First-principles data

Calculations on a sheet of CaCdCl4 with DFT-PBEsol yield an electron affinity of 3.9 eV.
With HSE06@PBE, we obtain for an isolated sheet of WSeTe (+3% biaxial strain in its plane) (remark: doubtful) an electron affinity of 3.4 eV.
With HSE06@PBE, we obtain for an isolated sheet of W2MoS6 an electron affinity of 3.5 eV.
With HSE06@PBE, we obtain for an isolated sheet of HfSSe an electron affinity of 4.6 eV.
With HSEsol, we obtain for an isolated sheet of As4Se4BrClI2 (+1.5% uniaxial strain along a shortest lattice vector) (remark: doubtful: the k-points may have missed a band edge, or a crossing of bands) an electron affinity of 4.1 eV.
With HSE06@PBE, we obtain for an isolated sheet of CaZnCl4 (on the lattice of CaCdCl4) an electron affinity of 3.7 eV.
With HSE06@PBE, we obtain for an isolated sheet of MoSSe (+1.2% biaxial strain in its plane) an electron affinity of 3.6 eV.
Calculations on a sheet of InGaSe2 with DFT (LDA) (remark: doubtful) yield an electron affinity of 4.5 eV.
Calculations on a sheet of MgH2O2 with DFT-PBEsol yield an electron affinity of 1.1 eV.
With DFT-PBE, we obtain for an isolated sheet of Hf3S5Se an electron affinity of 5.1 eV.
With r2SCAN+D3(BJ), we obtain for an isolated sheet of Zn2NBr (remark: doubtful) an electron affinity of 3.5 eV.
Calculations on an isolated sheet of GeSb2S4 (-0.5% biaxial strain in its plane) with DFT (r2SCAN) (remark: doubtful) yield an electron affinity of 4.7 eV.
Calculations on an isolated sheet of WMoSe3Te (-1.5% uniaxial strain along a shortest lattice vector) with HSE06@PBE (remark: doubtful) yield an electron affinity of 3.5 eV.
Calculations on an isolated sheet of PtO2 with DFT (r2SCAN) yield an electron affinity of 5.3 eV.
With DFT (r2SCAN), we obtain for a sheet of Ga2SeS (+2% biaxial strain in its plane) (remark: doubtful) an electron affinity of 4.1 eV.
Calculations on an isolated sheet of SnGeS2 (on the lattice of SnGeSe2) with DFT-PBEsol (remark: doubtful) yield an electron affinity of 3.3 eV.
Calculations on a sheet of W3S4Se2 (+2.4% biaxial strain in its plane) with DFT (LDA) (remark: doubtful) yield an electron affinity of 4.2 eV.
With DFT-PBEsol, we obtain for an isolated sheet of GeBi2Te4 (-1% uniaxial strain in its plane, at right angles to a shortest lattice vector) (remark: doubtful) an electron affinity of 4.4 eV.
With DFT-PBEsol, we obtain for a sheet of InGaS2 (+3% uniaxial strain in its plane, at right angles to a shortest lattice vector) (remark: doubtful) an electron affinity of 4.4 eV.
With PBE+D4, we obtain for an isolated sheet of In2SeS (remark: doubtful) an electron affinity of 4.3 eV.
Calculations on an isolated sheet of Hf3TiSe8 with DFT-PBE yield an electron affinity of 5.2 eV.
Calculations on an isolated sheet of AlN (+1.6% uniaxial strain along a shortest lattice vector) with DFT-PBE yield an electron affinity of 2.5 eV.
Calculations on an isolated sheet of Bi2Te2S (+4% biaxial strain in its plane) with PBE0@PBE yield an electron affinity of 4.8 eV.
Calculations on an isolated sheet of In3GaSe4 with HSE06@PBE (remark: doubtful) yield an electron affinity of 4.0 eV.